Simulation summary

CN4Si2 (Aea2), nickel-for-carbon substitution, 25% Ni doping by HSE06 → calculated largest spacing between adjacent energy levels near the Fermi level 2.884 eV, calculated highest occupied to lowest unoccupied eigenvalue gap 2.449 eV
BaTa2As2O11 (R-3m), Ge substituting for As, 12.5% Ge by sX-LDA (remark: doubtful) → calculated largest spacing between adjacent energy levels near the Fermi level 2.232 eV, calculated highest occupied to lowest unoccupied eigenvalue gap 2.232 eV